formula  space group  system  method  result
C3Pb4Y10  I4/mmm  -  r2SCAN  incompressibility 75 GPa
ScTi2N3  P-3m1  -  PBEsol  shear modulus μ 190 GPa; elastic modulus 462 GPa
MoRu2V3  Cmmm  -  r2SCAN  incompressibility 262 GPa
CaNiO2  R-3m  -  r2SCAN+U  largest local moment 1.70 μ_B; J_s 0.00 T; magnetic energy difference ΔE = E_other − E_FM (lowest-energy other order) -1 meV per magnetic atom
Au3Zr (0 1 1)  Pmmn  -  r2SCAN+rVV10  E_vac − E_F 4.97 eV
AsLiO4Rb2 (0 1 0)  Cmc2_1  -  r2SCAN  specific surface energy 0.21 J m-2
AgIn5Te8  P-42m  -  r2SCAN+rVV10  density ρ 5.78 g/cm3; energy above the convex hull of competing phases -4 meV/atom; cohesive energy 3.00 eV per atom
LaCo4B  P6/mmm  (10-12) surface  r2SCAN  E_vac − E_F 3.59 eV